DFT results

antiparallel bilayer of WS2 in AbA BaB stacking, anion positions in capital letters, lowest atomic plane first
functional: optB86b-vdW
remark: not checked against measurements
absolute VBM position (referenced to the vacuum above): -5.537 eV
energy of the conduction band bottom with the top-side vacuum level set to zero: -4.106 eV

stack of MoSe2, WSe2 and WSe2 (bottom to top) in AbA BcB CaC stacking, stacking listed bottom to top, anions in uppercase, layers strained to a common in-plane lattice constant
functional: optB86b-vdW
remark: not checked against measurements
absolute VBM position (referenced to the vacuum above): -5.156 eV
energy of the conduction band bottom with the top-side vacuum level set to zero: -4.088 eV

stack of 5 WSe2 monolayers arranged as AbA CaC AcA CaC AbA, anion positions in capital letters, lowest atomic plane first
functional: rev-vdW-DF2
remark: not checked against measurements
absolute VBM position (referenced to the vacuum above): -5.139 eV
energy of the conduction band bottom with the top-side vacuum level set to zero: -4.101 eV

4-layer stack of BN in Ab Bc Cb Bc stacking, anion positions in capital letters, lowest atomic plane first
functional: rev-vdW-DF2 with spin-orbit coupling
remark: not checked against measurements
VBM at K relative to the vacuum level above: -5.900 eV
share of the VBM partial charge density in layer 1 from the bottom: 100 %
share of the VBM partial charge density in layer 2 from the bottom: 0.00 %
share of the VBM partial charge density in layer 3 from the bottom: 0.00 %
share of the VBM partial charge density in layer 4 from the bottom: 0.00 %
conduction band minimum at M relative to the top vacuum level: -1.786 eV

an antiparallel bilayer of SnSe2 in AbC AcB stacking, at -4% biaxial strain, sites lettered from the bottom, anions in capitals
functional: optB86b-vdW
remark: not checked against measurements
absolute VBM position (referenced to the vacuum above): -5.606 eV
energy of the conduction band bottom with the top-side vacuum level set to zero: -5.281 eV

an α-In2Se3-type monolayer of In2Se3, at -2% biaxial strain, relaxed from a polar start, fourfold metal below and sixfold above
functional: r²SCAN+rVV10
remark: not checked against measurements; another form is lower than the polar one
valence band maximum at 0.22 of the way from Γ to M relative to the upper vacuum level: -6.570 eV
EC(Γ) − E_vac,top: -5.326 eV

antiparallel bilayer of PtS2 on H-MoTe2 in AbA CbA stacking, stacking listed bottom to top, anions in uppercase, layers strained to a common in-plane lattice constant
functional: HSE06 on r²SCAN+rVV10 geometries
remark: not checked against measurements
VBM at K relative to the vacuum level above: -5.426 eV
share of the VBM partial charge density in layer 1 from the bottom: 99 %
share of the VBM partial charge density in layer 2 from the bottom: 1 %
conduction-band minimum E_CBM at fractional position 0.50 along Γ→M, with the vacuum level above set to zero: -4.373 eV
fraction of the CBM probability density in layer 1 from the bottom: 9 %
fraction of the CBM probability density in layer 2 from the bottom: 91 %

AbA CaC stacking configuration of the H-WSTe-on-MoSe2 bilayer (Te-W-S, Te facing MoSe2), stacking listed bottom to top, anions in uppercase, layers strained to a common in-plane lattice constant
functional: rev-vdW-DF2
remark: not checked against measurements
absolute VBM position (referenced to the vacuum above): -6.001 eV
energy of the conduction band bottom with the top-side vacuum level set to zero: -5.326 eV

5-layer stack of MoS2 in AbA BcB CbC AcA CaC stacking, anion positions in capital letters, lowest atomic plane first
functional: HSE06 on r²SCAN+rVV10 geometries
remark: not checked against measurements
Γ-point valence band edge referenced to the upper vacuum level: -5.726 eV
share of the VBM partial charge density in layer 1 from the bottom: 6 %
share of the VBM partial charge density in layer 2 from the bottom: 30 %
share of the VBM partial charge density in layer 3 from the bottom: 40 %
share of the VBM partial charge density in layer 4 from the bottom: 20 %
share of the VBM partial charge density in layer 5 from the bottom: 3 %

parallel vdW bilayer with the lower MoS2 layer on AbA sites and the upper WS2 layer on CaC sites, stacking listed bottom to top, anions in uppercase, layers strained to a common in-plane lattice constant
functional: rev-vdW-DF2
remark: not checked against measurements
absolute VBM position (referenced to the vacuum above): -5.580 eV
energy of the conduction band bottom with the top-side vacuum level set to zero: -4.333 eV

4-layer stack of InSe in AbbA BccB AbbA BaaB stacking, anion positions in capital letters, lowest atomic plane first
functional: rev-vdW-DF2 with spin-orbit coupling
remark: not checked against measurements
VBM relative to the vacuum level above (at 0.15 of the way from Γ to K): -5.612 eV
share of the VBM partial charge density in layer 1 from the bottom: 17 %
share of the VBM partial charge density in layer 2 from the bottom: 36 %
share of the VBM partial charge density in layer 3 from the bottom: 34 %
share of the VBM partial charge density in layer 4 from the bottom: 14 %
EC(Γ) − E_vac,top: -5.026 eV

few-layer MoSe2 with 4 layers stacked as AbA–CaC–AbA–BcB, anion positions in capital letters, lowest atomic plane first
functional: optB86b-vdW
remark: not checked against measurements
absolute VBM position (referenced to the vacuum above): -5.265 eV
energy of the conduction band bottom with the top-side vacuum level set to zero: -4.299 eV

parallel bilayer of MgCl2 on H-MoTe2 in AbA BcA stacking, stacking listed bottom to top, anions in uppercase, layers strained to a common in-plane lattice constant
functional: HSE06 on r²SCAN+rVV10 geometries
remark: not checked against measurements
VBM at K relative to the vacuum level above: -5.099 eV
share of the VBM partial charge density in layer 1 from the bottom: 100 %
share of the VBM partial charge density in layer 2 from the bottom: 0.00 %
E_CBM at K w.r.t. the vacuum above the top surface: -3.649 eV
fraction of the CBM probability density in layer 1 from the bottom: 100 %
fraction of the CBM probability density in layer 2 from the bottom: 0.00 %

an antiparallel bilayer of PtS2 on HfS2 in AbC AcB stacking, sites lettered from the bottom, anions in capitals, strained to a common lattice
functional: optB86b-vdW
remark: not checked against measurements
absolute VBM position (referenced to the vacuum above): -6.358 eV
energy of the conduction band bottom with the top-side vacuum level set to zero: -5.413 eV

an antiparallel bilayer of SnSe2 on ZrSe2 in AbC BaC stacking, sites lettered from the bottom, anions in capitals, strained to a common lattice
functional: r²SCAN+rVV10
remark: not checked against measurements
Γ-point valence band edge referenced to the upper vacuum level: -6.066 eV
share of the VBM partial charge density in layer 1 from the bottom: 99 %
share of the VBM partial charge density in layer 2 from the bottom: 1 %
conduction band minimum at M relative to the top vacuum level: -5.307 eV
fraction of the CBM probability density in layer 1 from the bottom: 52 %
fraction of the CBM probability density in layer 2 from the bottom: 48 %

two-layer PtSe2 with antiparallel alignment and atomic planes ordered AbC AcB from bottom to top, anion sites in capitals, lowest plane first, at a biaxial strain of +2%
functional: optB86b-vdW
remark: not checked against measurements
absolute VBM position (referenced to the vacuum above): -5.184 eV
energy of the conduction band bottom with the top-side vacuum level set to zero: -4.758 eV

single GeSe sheet adopting the SnS crystal structure, ε_armchair = +4%, zigzag axis fixed, relaxed from a polar configuration
functional: r²SCAN+rVV10
remark: not checked against measurements
valence band maximum relative to the vacuum above (at 0.76 of the way from Γ to X): -5.256 eV
CBM energy at 0.71 of the distance from Γ to Y, referenced to the top-surface vacuum level: -3.378 eV

a bilayer of α-In2Se3-type In2S3 (fourfold side down) in AbBcA BcCaB stacking, sites lettered from the bottom, anions in capitals
functional: DFT (LDA)
remark: not checked against measurements; rough, as the gap is nearly or fully closed; a layer's own planes slip at some shifts, so it may keep its form only by symmetry
absolute VBM position (referenced to the vacuum above): -7.172 eV
energy of the conduction band bottom with the top-side vacuum level set to zero: -7.207 eV

bilayer of WSSe (S-W-Se from the bottom) on MoSSe (Se-Mo-S from the bottom) in AbA CbC stacking, stacking listed bottom to top, anions in uppercase, layers strained to a common in-plane lattice constant
functional: r²SCAN+rVV10
remark: not checked against measurements
Γ-point valence band edge referenced to the upper vacuum level: -4.822 eV
share of the VBM partial charge density in layer 1 from the bottom: 44 %
share of the VBM partial charge density in layer 2 from the bottom: 56 %
E_CBM at K w.r.t. the vacuum above the top surface: -3.826 eV
fraction of the CBM probability density in layer 1 from the bottom: 100 %
fraction of the CBM probability density in layer 2 from the bottom: 0.00 %

bilayer of WSSe (Se-W-S from the bottom) on WSSe (S-W-Se from the bottom) in AbA CbC stacking, anion positions in capital letters, lowest atomic plane first
functional: rev-vdW-DF2
remark: not checked against measurements
absolute VBM position (referenced to the vacuum above): -5.924 eV
energy of the conduction band bottom with the top-side vacuum level set to zero: -4.431 eV

3-layer stack of MoSi2N4 in AbBcBbA CaAbAaC AcCbCcA stacking, anion positions in capital letters, lowest atomic plane first
functional: optB86b-vdW
remark: not checked against measurements
absolute VBM position (referenced to the vacuum above): -5.478 eV
energy of the conduction band bottom with the top-side vacuum level set to zero: -3.928 eV

PtS2(1L)/Ga2S3(1L) stack (polar Ga2S3, α-In2Se3 prototype), 1×1-on-1×1 heterostructure, misfit strain in the polar layer, its tetrahedral side in contact, its dipole directed toward PtS2
functional: HSE06 on r²SCAN+rVV10 geometries
remark: not checked against measurements
valence band maximum at 0.27 of the way from Γ to M relative to the upper vacuum level: -5.812 eV
share of the VBM partial charge density in layer 1 from the bottom: 100 %
share of the VBM partial charge density in layer 2 from the bottom: 0.00 %
conduction-band minimum E_CBM at fractional position 0.46 along Γ→M, with the vacuum level above set to zero: -4.346 eV
fraction of the CBM probability density in layer 1 from the bottom: 2 %
fraction of the CBM probability density in layer 2 from the bottom: 98 %

antiparallel bilayer of boron phosphide on WS2 in AbA Cb stacking, stacking listed bottom to top, anions in uppercase, layers strained to a common in-plane lattice constant
functional: DFT (LDA)
remark: not checked against measurements
absolute VBM position (referenced to the vacuum above): -5.300 eV
energy of the conduction band bottom with the top-side vacuum level set to zero: -4.543 eV

AbA BaB stacking configuration of the H-WSTe-on-WSe2 bilayer (Te-W-S, Te facing WSe2), stacking listed bottom to top, anions in uppercase, layers strained to a common in-plane lattice constant
functional: DFT (LDA)
remark: not checked against measurements
absolute VBM position (referenced to the vacuum above): -6.022 eV
energy of the conduction band bottom with the top-side vacuum level set to zero: -5.069 eV